First-principles data

Ta2LaN4 in Cmcm
functional: r²SCAN
lanthanum 5d occupation number per atom: 1.4
centroid of the occupied La 5d PDOS (E_F = 0): -4.38 eV
lanthanum 4f occupation number per atom: 0.3
centroid of the occupied La 4f PDOS (E_F = 0): -3.11 eV
tantalum 5d occupation number per atom: 2.7
centroid of the occupied Ta 5d PDOS (E_F = 0): -4.91 eV

Ca3SbP in Cmcm
functional: r²SCAN+rVV10
antimony 5s occupation number per atom: 1.8
centroid of the occupied Sb 5s PDOS (E_VBM = 0): -8.37 eV
antimony 5p occupation number per atom: 4.9
centroid of the occupied Sb 5p PDOS (E_VBM = 0): -1.49 eV
phosphorus 3p occupation number per atom: 5.0
centroid of the occupied P 3p PDOS (E_VBM = 0): -1.60 eV

La(TeO3)Cl in Pnma
functional: r²SCAN
lanthanum 5d occupation number per atom: 1.1
centroid of the occupied La 5d PDOS (E_VBM = 0): -2.33 eV
lanthanum 4f occupation number per atom: 0.2
centroid of the occupied La 4f PDOS (E_VBM = 0): -1.49 eV
tellurium 5s occupation number per atom: 1.3
centroid of the occupied Te 5s PDOS (E_VBM = 0): -7.51 eV

Al3La2Si in Pmm2
functional: r²SCAN
lanthanum 5d occupation number per atom: 2.2
centroid of the occupied La 5d PDOS (E_F = 0): -1.73 eV
lanthanum 4f occupation number per atom: 0.1
centroid of the occupied La 4f PDOS (E_F = 0): -1.65 eV
aluminum 3p occupation number per atom: 2.2
centroid of the occupied Al 3p PDOS (E_F = 0): -2.37 eV

CePb2NaS4 in P2/m
functional: r²SCAN+rVV10
lead 6s occupation number per atom: 2.0
centroid of the occupied Pb 6s PDOS (E_VBM = 0): -7.74 eV
lead 6p occupation number per atom: 1.5
cerium 5d occupation number per atom: 1.7
cerium 4f occupation number per atom: 1.2
centroid of the occupied Ce 4f PDOS (E_VBM = 0): -0.28 eV

NiAc2CeO6 in C2/m
functional: r²SCAN+U
actinium 6d occupation number per atom: 1.1
centroid of the occupied Ac 6d PDOS (E_VBM = 0): -2.91 eV
actinium 5f occupation number per atom: 0.4
centroid of the occupied Ac 5f PDOS (E_VBM = 0): -2.43 eV
oxygen 2p occupation number per atom: 4.7
centroid of the occupied O 2p PDOS (E_VBM = 0): -2.42 eV

Hf3Pd4Sb4 in Pm
functional: r²SCAN
hafnium 5d occupation number per atom: 3.1
centroid of the occupied Hf 5d PDOS (E_F = 0): -2.83 eV
palladium 4d occupation number per atom: 9.3
centroid of the occupied Pd 4d PDOS (E_F = 0): -3.75 eV
antimony 5s occupation number per atom: 1.5
centroid of the occupied Sb 5s PDOS (E_F = 0): -10.37 eV

In5Ir9B4 in P-62m
functional: r²SCAN
iridium 5d occupation number per atom: 7.9
centroid of the occupied Ir 5d PDOS (E_F = 0): -3.11 eV
indium 5s occupation number per atom: 1.2
centroid of the occupied In 5s PDOS (E_F = 0): -5.84 eV
indium 5p occupation number per atom: 1.9
centroid of the occupied In 5p PDOS (E_F = 0): -3.71 eV

C18H16ClN3O2 in P-1
functional: r²SCAN+rVV10
carbon 2p occupation number per atom: 2.8
centroid of the occupied C 2p PDOS (E_VBM = 0): -5.14 eV
hydrogen 1s occupation number per atom: 0.7
centroid of the occupied H 1s PDOS (E_VBM = 0): -5.77 eV
oxygen 2p occupation number per atom: 4.5
centroid of the occupied O 2p PDOS (E_VBM = 0): -4.22 eV

Mn3GeN in I4/mcm
functional: r²SCAN
manganese 3d occupation number per atom: 5.6
centroid of the occupied Mn 3d PDOS (E_F = 0): -3.02 eV
germanium 4s occupation number per atom: 1.6
centroid of the occupied Ge 4s PDOS (E_F = 0): -9.39 eV
germanium 4p occupation number per atom: 3.4
centroid of the occupied Ge 4p PDOS (E_F = 0): -3.59 eV

Sc6BSe5 in C2/m
functional: r²SCAN
scandium 3d occupation number per atom: 1.8
centroid of the occupied Sc 3d PDOS (E_F = 0): -3.10 eV
boron 2p occupation number per atom: 2.8
centroid of the occupied B 2p PDOS (E_F = 0): -1.86 eV
selenium 4p occupation number per atom: 4.8
centroid of the occupied Se 4p PDOS (E_F = 0): -4.80 eV

VTaBaO6 in P3
functional: r²SCAN
barium 5p occupation number per atom: 5.9
centroid of the occupied Ba 5p PDOS (E_VBM = 0): -9.92 eV
tantalum 5d occupation number per atom: 2.4
centroid of the occupied Ta 5d PDOS (E_VBM = 0): -3.22 eV
vanadium 3d occupation number per atom: 2.8
centroid of the occupied V 3d PDOS (E_VBM = 0): -3.36 eV